Computed values

the reaction cyclo[C(CCH)CHCH(O)CHCH]* + O* → cyclo[C(CC)CHCH(O)CHCH]* + OH* on Ru(10-11); r2SCAN+rVV10//rev-vdW-DF2 (remark: the same calculation in rev-vdW-DF2 missed its lab check); activation barrier from the separately adsorbed reactants: 1.76 eV
the reaction MoCl5* + B* → MoCl4* + BCl* on Mo(110) precovered with 23.2 B per nm², 1.12 nm² cell; RPBE//rev-vdW-DF2 (remark: the barrier may be too low, as DFT didn't follow the whole path; DFT didn't follow the whole path); activation barrier from the separately adsorbed reactants: 0.59 eV